Simulation summary

When the dangling bond of a carbon antisite (top-layer silicon site, bonded to three carbon atoms) near the polar-face 4H-SiC–SiO2 interface of model 4 (0.9 Å into the 4H-SiC from interface 1, the Si face, (0001), of 4H-SiC against SiO2, total charge 0, reaction: among the atoms of C• + NH3, a step that breaks Si-N and forms C-N) is calculated with HSE06 + transition-state theory with a kT/h prefactor (remark: one path at one site in one model; a more direct path may be much lower; not checked against measurements), the log10 of the forward rate per second (at 125 °C) is 3.2 and the log10 of the forward rate per second (at 400 °C) is 7.4.